{"compound": "4H-CSi", "system": "Se on the C site, 4H polytype, charge +1, spin 1/2, on the hexagonal site of C, about Cs symmetry, nucleus: C with 4 Si at 1.85 to 1.89 Å, 4.4 Å from the atom with the most spin, mean of 3 alike", "method": "r2SCAN on HSE06 geometries", "remark": "in a test radical the isotropic part was over 25% off the all-electron value", "isotropic ¹³C hyperfine coupling constant [MHz]": 21.0, "axial component b of the carbon-13 hyperfine tensor (A∥ = a + 2b) [MHz]": 0.97}
{"compound": "cubic diamond (C)", "system": "complex of substitutional Be and substitutional Be, charge 0, spin 1, about C3v symmetry, nucleus: C with 3 C at 1.51 to 1.52 Å and 1 Be at 1.77 Å, with the most spin, mean of 3 alike", "method": "r2SCAN on HSE06 geometries", "remark": "in a test radical the isotropic part was over 25% off the all-electron value", "isotropic ¹³C hyperfine coupling constant [MHz]": 43.3, "axial component b of the carbon-13 hyperfine tensor (A∥ = a + 2b) [MHz]": 15.8}